With DSH, we obtain for CaPdBi2O6 [R3, no. 146] a computed minimum direct energy gap of 3.113 eV.

Calculations on Ga3AlP2Sb2 [P3m1, no. 156] (+1% uniaxial strain along [11-20]) with DFT-HSE06 yield an average volume per atom of 24.7 Å³ per atom.

With WC, we obtain for Cs2Au2ZnHgTe4 [C222] (remark: doubtful: it includes the strain energy of another functional's geometry) a ΔEf of -0.45 eV/atom.

Calculations on In3Ga5P8 [P3m1, no. 156] with DFT-PBEsol yield an effective mass of electrons of 0.17 m₀.